Calculated properties

1. rutile-structured TiO2 with Ti-site Zr substitution (3 in 8 f.u.), one quasirandom supercell at zero stress, space group Cm, ideal rutile setting a ≤ b, single-domain response at constant strain and 0 K: r2SCAN+rVV10 with PBEsol's Born charges and ε∞ (remark: this method missed its lab check; the cell is polar, so this may be a frozen ferroelectric's response; undoped rutile TiO2 comes out much too soft) directionally averaged static relative permittivity εr 80.7, static relative permittivity along the a axis 79.9, static permittivity εb 71.7, static dielectric constant along c 90.6
2. TiO2 in the rutile structure, (100) film strained 25% of the way to the lattice of MoO2, space group Pnnm, the ideal rutile cell's axes, single domain at 0 K and fixed strain: r2SCAN+rVV10 with PBEsol's Born charges and ε∞ (remark: this method missed its lab check; undoped rutile TiO2 comes out much too soft) directionally averaged static relative permittivity εr 251, static dielectric constant εs normal to the film plane 204, static relative permittivity along the a axis 204, static permittivity εb 261, static dielectric constant along c 289
3. polar Pca2₁ phase of HfO2 with 12.5 cat.% La and compensating vacancies on 3.12% of O sites, fully relaxed, single Hf28La4O62 SQS: LDA (remark: the polar phase is strongly distorted) tr(ε^S)/3 (static, relative) 23.9, static dielectric tensor component ε11 at fixed strain, with 1 along the long axis a 22.0, b-axis static k value at fixed strain 24.5, ε33^S (static, polar axis c) 25.4
4. Ge-doped t-Hf0.25Zr0.75O2 (P42/nmc, 6.25% Ge on cation sites), fully relaxed, single Zr23Hf7Ge2O64 SQS: HSE06 (remark: the same calculation in r2SCAN+rVV10 missed its lab check; the cell is held, and may deform if free) tr(ε^S)/3 (static, relative) 52.0, lowest principal static dielectric constant at constant strain 18.9, intermediate principal value of the clamped static dielectric tensor 57.1, ε_max^S (static, largest principal value) 79.8
5. a (111) superlattice of perovskite SrTiO3 and BaTiO3, 2 and 2 cation planes in turn, stress-free, space group Cm, pseudocubic axes a ≤ b ≤ c, single domain at 0 K and fixed strain: r2SCAN+rVV10 with PBEsol's Born charges and ε∞ (remark: this method missed its lab check; the cell is polar, so this may be a frozen ferroelectric's response; omits the quantum motion that keeps real SrTiO3 non-polar) directionally averaged static relative permittivity εr 107, static εr normal to the layers 115, static relative permittivity along the a axis 118, static permittivity εb 113, static dielectric constant along c 88.5
6. rutile cell of 8 TiO2 formula units with 2 Ti replaced with Al and 2 Li inserted interstitially, configuration: lowest energy found, geometry: stress-free, space group: C2, axes: ideal rutile with a ≤ b, single domain, 0 K, fixed strain: r2SCAN+rVV10 with PBEsol's Born charges and ε∞ (remark: this method missed its lab check; undoped rutile TiO2 comes out much too soft) directionally averaged static relative permittivity εr 37.8, static relative permittivity along the a axis 29.4, static permittivity εb 30.2, static dielectric constant along c 53.8
7. monoclinic (P21/c) ZrO2 with Lu on 12.5% of the cation sites and Ta on 12.5% of the cation sites, stress-free, one quasi-random Zr24Lu4Ta4O64 cell: r2SCAN+rVV10 tr(ε^S)/3 (static, relative) 20.1, lowest principal static dielectric constant at constant strain 16.1, intermediate principal value of the clamped static dielectric tensor 21.2, ε_max^S (static, largest principal value) 23.0
8. monoclinic (P21/c) ZrO2 with Y on 6.25% of the cation sites and Nb on 6.25% of the cation sites, clamped to the polar phase's (001) plane at 0% biaxial strain, in its own lowest orientation, one quasi-random Zr28Y2Nb2O64 cell: GGA-PBEsol (remark: not checked against measurements) tr(ε^S)/3 (static, relative) 21.5, out-of-plane static dielectric constant (constant strain, long axis parallel to the film normal, twofold axis perpendicular to it) 17.5, mean high-frequency relative permittivity 5.38, lowest principal static dielectric constant at constant strain 17.2, intermediate principal value of the clamped static dielectric tensor 23.2, ε_max^S (static, largest principal value) 24.1
9. polar orthorhombic (Pca21) HfO2 with Sc on 18.8% of the cation sites and compensating vacancies on 4.69% of the O sites, stress-free, one quasi-random Hf26Sc6O61 cell: r2SCAN+rVV10 (remark: the polar phase is strongly distorted; a more distorted form of the stress-free polar phase is lower) tr(ε^S)/3 (static, relative) 26.0, static dielectric tensor component ε11 at fixed strain, with 1 along the long axis a 20.0, b-axis static k value at fixed strain 23.4, ε33^S (static, polar axis c) 34.5
10. Y,Si-codoped polar orthorhombic (Pca2_1) ZrO2 with Y on 6.25% and Si on 3.12% of the cation sites and compensating vacancies on 1.56% of the O sites, fully relaxed, single Zr29Y2SiO63 SQS: HSE06 tr(ε^S)/3 (static, relative) 25.6, static dielectric tensor component ε11 at fixed strain, with 1 along the long axis a 20.8, b-axis static k value at fixed strain 26.7, ε33^S (static, polar axis c) 29.3
11. monoclinic ZrO2 of space group P21/c doped with Al at a 12.5% cation-site fraction and F at a 6.25% anion-site fraction, fully relaxed, single Zr28Al4O60F4 SQS: r2SCAN+rVV10 tr(ε^S)/3 (static, relative) 18.7, lowest principal static dielectric constant at constant strain 15.6, intermediate principal value of the clamped static dielectric tensor 19.3, ε_max^S (static, largest principal value) 21.1
12. (Ga,Sc):ZrO2, tetragonal P42/nmc, 3.12% Ga plus 3.12% Sc cation-site substitution with compensating vacancies on 1.56% of O sites, fully relaxed, single Zr30GaScO63 SQS: r²SCAN (remark: the same calculation in r2SCAN+rVV10 missed its lab check) tr(ε^S)/3 (static, relative) 49.9, lowest principal static dielectric constant at constant strain 19.4, intermediate principal value of the clamped static dielectric tensor 59.8, ε_max^S (static, largest principal value) 70.4
13. Ruddlesden-Popper Sr3Ti2O7 supercell (2 f.u.) containing 2 La on the Sr sublattice and 2 Al on the Ti sublattice, lowest arrangement found, stress-free, space group Cmcm, the ideal Ruddlesden-Popper cell's axes a ≤ b, single domain at 0 K and fixed strain: LDA (remark: the same calculation in r2SCAN+rVV10 missed its lab check) directionally averaged static relative permittivity εr 27.4, static relative permittivity along the a axis 31.7, static permittivity εb 31.7, static dielectric constant along c 18.8
14. t-ZrO2:Gd (P42/nmc) with 6.25% Gd on the cation sublattice and 1.56% charge-compensating V_O on the O sublattice, +2% biaxial strain relative to the polar phase's (111) plane, lowest-energy orientation for this phase, one Zr30Gd2O63 SQS cell: GGA-PBEsol (remark: the same calculation in r2SCAN+rVV10 missed its lab check; the tetragonal cell is distorted, and is tetragonal only on average; functionals disagree widely) tr(ε^S)/3 (static, relative) 257.5, static permittivity normal to the film at fixed strain, with its fourfold axis at about 55° to the film's normal 29.8, lowest principal static dielectric constant at constant strain 22.3, intermediate principal value of the clamped static dielectric tensor 35.2, ε_max^S (static, largest principal value) 714.9
15. polar orthorhombic (Pca21) Hf0.5Zr0.5O2 with S on 3.12% of the anion sites, fully relaxed, single Hf16Zr16O62S2 SQS: r²SCAN tr(ε^S)/3 (static, relative) 24.7, static dielectric tensor component ε11 at fixed strain, with 1 along the long axis a 22.0, b-axis static k value at fixed strain 26.3, ε33^S (static, polar axis c) 25.9
16. Ca-doped monoclinic HfO2 (P21/c) with Ca on 3.12% of cation sites and charge-compensating vacancies on 1.56% of O sites, -3% biaxial strain relative to the polar phase's (001) plane, lowest-energy orientation for this phase, one Hf31CaO63 SQS cell: r2SCAN+rVV10 (remark: not checked against measurements) tr(ε^S)/3 (static, relative) 16.2, out-of-plane static dielectric constant (constant strain, long axis parallel to the film normal, twofold axis perpendicular to it) 14.3, mean high-frequency relative permittivity 4.57, lowest principal static dielectric constant at constant strain 13.9, intermediate principal value of the clamped static dielectric tensor 16.9, ε_max^S (static, largest principal value) 17.7